Simulation summary

We ran B3LYP-D4/C-PCM on the second transition state in the aqueous oxidation of the Si-C bond of SiF3-CH3 (a cluster model of a low-k organosilicate) by H2O2 with F⁻ (3 further explicit waters, etchant at 1 mol/L, its parts already together, multistep oxidation; at this point: Si-O forms, C-O forms, Si-C breaks, O-O breaks and H transfer) and found that its internuclear distance of the scissile Si–C bond to the leaving group is 2.009 Å, its abs(ν_imag) is 552 cm-1, its forming Si–O bond distance is 1.997 Å and its bond angle between the attacking and departing groups is 91 degrees. When gaseous Si(CH2SiMe3)Cl3⁺ (doublet, cation of: trichloro(trimethylsilylmethyl)silane) is calculated with ωB97X-D3(BJ), the Si–C interatomic distance (central atom to ligand) is 1.867 Å, the shortest center-to-ligand Si-Cl distance is 2.003 Å, the longest center-to-ligand Si–Cl distance is 2.044 Å, the smallest C-Si-Cl angle (at the central atom) is 106 degrees, the largest C-Si-Cl angle (at the central atom) is 112 degrees and the smallest Cl-Si-Cl angle (at the central atom) is 108 degrees. We ran B3LYP-D4/C-PCM on the first transition state in the aqueous cleavage of the Si-C bond of Si(OH)3-C≡CH (a cluster model of a low-k film, as made or after a plasma) by HF (3 further explicit waters, etchant at 1 mol/L, associative path; at this point: Si-F forms and 2 H transfers) and found that its internuclear distance of the scissile Si–C bond to the leaving group is 1.839 Å, its abs(ν_imag) is 153 cm-1, its forming Si–F bond distance is 2.094 Å and its bond angle between the attacking and departing groups is 83 degrees. When the first transition state in the aqueous cleavage of the Si-C bond of Si(OH)3-CH2SiH3 (a cluster model of SiC or SiCO) by HF2⁻ (no further explicit waters, etchant at 1 mol/L, associative path; at this point: Si-F forms) is calculated with B3LYP-D4/C-PCM, the internuclear distance of the scissile Si–C bond to the leaving group is 1.863 Å, the abs(ν_imag) is 128 cm-1, the forming Si–F bond distance is 2.142 Å and the bond angle between the attacking and departing groups is 84 degrees. When the second intermediate in the aqueous cleavage of the Si-C bond of Si(OSiH3)3-CH3 (a cluster model of a low-k organosilicate) by NH2O⁻ (3 further explicit waters, etchant at 1 mol/L, associative path; at this point: adduct) is calculated with B3LYP-D4/C-PCM, the internuclear distance of the scissile Si–C bond to the leaving group is 1.926 Å. When the gas-phase protolysis Si(CH3)3(N(CH3)2) + N2H4 → Si(CH3)2(N(CH3)2)(NHNH2) + CH4 is calculated with ωB97X-D3(BJ), the reacting Si-C bond length in reactant 1 is 1.87 Å, the Si-C Mayer BO (reacting bond, reactant 1) is 1.13, the Hirshfeld atomic charge on silicon in reactant 1 is 0.41 e, the d(H–N) of the reacting bond in the second reactant is 1.02 Å and the Mayer bond order of the reacting H-N bond in the second reactant is 0.99. When the product complex of the gas-phase reaction Hf(CH3)2Cp2 + SiH(NH2)3 → HfH(CH3)Cp2 + Si(CH3)(NH2)3 (singlet; second reactant: a molecular model of a hydride on nitride; surface modeled: silicon nitride) is calculated with ωB97X-D3(BJ), the r(Si–C) for the bond made in the reaction is 1.86 Å and the bond order (Mayer) of the Si–C bond formed on going from reactants to products is 1.17. We ran ωB97X-D3(BJ) on the TS of the protolysis SiH(CH3)3(g) + HI(g) → SiHI(CH3)2(g) + CH4(g) (singlet pathway) and found that its length of the Si-C bond being cleaved is 2.14 Å, its Mayer bond order of the scissile silicon–carbon bond is 0.60, its length of the H-I bond being cleaved is 2.17 Å, its Mayer bond order of the scissile hydrogen–iodine bond is 0.40, its forming Si–I bond length is 3.28 Å and its Mayer bond order of the forming Si-I bond is 0.17. We ran ωB97X-D3(BJ) on the product complex (PC) for the ligand exchange Ir(CH2CHCH2)(CO)3(g) + Si2H6(g) → IrH(CO)3(g) + CH2CHCH2SiH2SiH3(g) (spin multiplicity 1) and found that its r(Si–C) for the bond made in the reaction is 1.88 Å and its bond order (Mayer) of the Si–C bond formed on going from reactants to products is 1.06. When the second transition state in the aqueous cleavage of the Si-C bond of Si(CH2SiH3)F2-CH2SiH3 (a cluster model of SiC or SiCO) by HF (3 further explicit waters, etchant at 1 mol/L, associative path; at this point: Si-C breaks and 2 H transfers) is calculated with B3LYP-D4/C-PCM, the internuclear distance of the scissile Si–C bond to the leaving group is 2.022 Å and the abs(ν_imag) is 1241 cm-1. We ran ωB97X-D3(BJ) on the reactant complex of the gas-phase reaction Hf(CH3O)3Cp + cyclo[OSiH2OSiH2OSiH2] → Hf(OSiH2OSiH2OSiH2(cyclo[CHCHCHCHCH]))(CH3O)3 (singlet; second reactant: a molecular model of a siloxane ring of three Si; surface modeled: silica) and found that its r(Si–C) for the bond made in the reaction is 3.85 Å and its bond order (Mayer) of the Si–C bond formed on going from reactants to products is 0.00. We ran ωB97X-D3(BJ) on gaseous SiMe(SH) (name: methyl(sulfanyl)silicon) and found that its R_Si–C is 1.898 Å, its R_Si–S is 2.123 Å and its angle C-Si-S is 96 degrees. When the second transition state in the aqueous cleavage of the Si-C bond of Si(OH)3-CH2SiH3 (a cluster model of SiC or SiCO) by F⁻ (no further explicit waters, etchant at 1 mol/L, associative path; at this point: Si-C breaks and H transfer) is calculated with B3LYP-D4/C-PCM, the internuclear distance of the scissile Si–C bond to the leaving group is 2.867 Å and the abs(ν_imag) is 267 cm-1. We ran ωB97X-D3(BJ) on the transition state of the gas-phase ligand exchange Pt(MeCp)(CH3)3 + SiH2Cl2 → Pt(MeCp)(CH3)2Cl + SiH2ClCH3 (singlet path) and found that its forming Si–C bond length is 1.89 Å and its Mayer bond order of the forming Si-C bond is 1.03. We ran B3LYP-D4/C-PCM on the TS2 structure for aqueous-phase Si–C scission of Si(NH2)3-CH2SiH3 (a molecular model of SiCN) by the HF2⁻ anion (3 further explicit waters, etchant at 1 mol/L, associative path; at this point: Si-O forms and H transfer) and found that its internuclear distance of the scissile Si–C bond to the leaving group is 1.897 Å, its abs(ν_imag) is 149 cm-1, its forming Si–O bond distance is 2.755 Å and its bond angle between the attacking and departing groups is 83 degrees. We ran ωB97X-D3(BJ) on gaseous Si(iPr)F2⁺ (singlet, cation of: difluoro(isopropyl)silicon) and found that its Si–C interatomic distance (central atom to ligand) is 1.824 Å, its Si–F interatomic distance (central atom to ligand) is 1.544 Å, its smallest carbon–silicon–fluorine angle is 123 degrees, its θ_max(C–Si–F) is 124 degrees and its θ_F-Si-F is 113 degrees. When gaseous SiMe(OEt) (name: ethoxo(methyl)silicon) is calculated with ωB97X-D3(BJ), the Si–C interatomic distance (central atom to ligand) is 1.889 Å, the R_Si–O is 1.655 Å and the angle C-Si-O is 97 degrees. When gaseous Si(nPr)F2 (name: difluoro(propyl)silicon) is calculated with ωB97X-D3(BJ), the Si–C interatomic distance (central atom to ligand) is 1.874 Å, the Si–F interatomic distance (central atom to ligand) is 1.607 Å, the angle C-Si-F is 108 degrees and the θ_F-Si-F is 106 degrees. When the second transition state in the aqueous cleavage of the Si-C bond of Si(OH)3-CH3 (a cluster model of a low-k organosilicate) by water (helped by NH3) (3 further explicit waters, etchant at 1 mol/L, associative path; at this point: Si-C breaks and H transfer) is calculated with B3LYP-D4/C-PCM, the internuclear distance of the scissile Si–C bond to the leaving group is 2.719 Å and the abs(ν_imag) is 498 cm-1. We ran B3LYP-D4/C-PCM on Si(OSiH3)(OH)2–CH3 in aqueous solution (reactant state, dash marks the bond to be attacked) and found that its internuclear distance of the scissile Si–C bond to the leaving group is 1.839 Å. When gaseous Si(nPr)(OMe)2⁺ (singlet, cation of: dimethoxo(propyl)silicon) is calculated with ωB97X-D3(BJ), the Si–C interatomic distance (central atom to ligand) is 1.828 Å, the Si–O interatomic distance (central atom to ligand) is 1.568 Å, the smallest carbon–silicon–oxygen angle is 118 degrees, the θ_max(C–Si–O) is 126 degrees and the θ_O-Si-O is 117 degrees. We ran B3LYP-D4/C-PCM on the intermediate in the aqueous cleavage of the Si-C bond of Si(CH2SiH3)(OH)2-CH2SiH3 (a cluster model of SiC or SiCO) by water (helped by H2PO4⁻) (3 further explicit waters, etchant at 1 mol/L, dissociative path; at this point: with the bond broken and nothing in its place) and found that its internuclear distance of the scissile Si–C bond to the leaving group is 3.769 Å. We ran B3LYP-D4/C-PCM on the first intermediate in the aqueous cleavage of the Si-C bond of Si(OH)3-CH2SiH3 (a cluster model of SiC or SiCO) by HF (3 further explicit waters, etchant at 1 mol/L, dissociative path; at this point: with the bond whole) and found that its internuclear distance of the scissile Si–C bond to the leaving group is 2.081 Å. We ran ωB97X-D3(BJ) on the product complex of the gas-phase reaction Ru(C2H5)Cp(CO)2 + Si(NH2)4 → Ru(NH2)Cp(CO)2 + Si(NH2)3(CH2CH3) (singlet; second reactant: a molecular model of an amino group; surface modeled: silicon nitride) and found that its r(Si–C) for the bond made in the reaction is 1.87 Å and its bond order (Mayer) of the Si–C bond formed on going from reactants to products is 1.08.